Calculated properties

According to LAK on r2SCAN geometries, GaAs (F-43m) with C on 3.12% of the Ga sites (6.9×10²⁰ cm⁻³) (periodic array of neutral dopants, at the undoped r2SCAN lattice, no spin-orbit coupling) (remark: not checked against measurements) has an energy of the conduction valley at L relative to the band edge (undoped host) of 0.269 eV.

At the r²SCAN level, GaAs (F-43m) with Mg on 6.25% of the Ga sites (1.4×10²¹ cm⁻³) (periodic array of neutral dopants, at the undoped r2SCAN lattice, no spin-orbit coupling) (remark: not checked against measurements) shows an energy of the conduction valley at L relative to the band edge (undoped host) of 0.411 eV and a change on doping in the energy of the conduction valley at L relative to the band edge of -0.041 eV.

At the HSE06 on r2SCAN geometries level, SiGe (F-43m) with 6.25% of the Si atoms replaced by B (1.5×10²¹ cm⁻³) (ordered alloy, periodic array of neutral dopants, at the undoped r2SCAN lattice, no spin-orbit coupling) (remark: not checked against measurements) shows an energy of the conduction valley at L relative to the band edge (undoped host) of 0.426 eV and a change on doping in the energy of the conduction valley at L relative to the band edge of -0.045 eV.

At the TASK on r2SCAN geometries level, Be-doped GaAs (F-43m, 8.1×10²⁰ cm⁻³, 3.7% of Ga sites substituted) (periodic array of neutral dopants, at the undoped r2SCAN lattice, no spin-orbit coupling) (remark: not checked against measurements) shows an energy of the conduction valley at L relative to the band edge (undoped host) of 0.337 eV and a change on doping in the energy of the conduction valley at L relative to the band edge of -0.013 eV.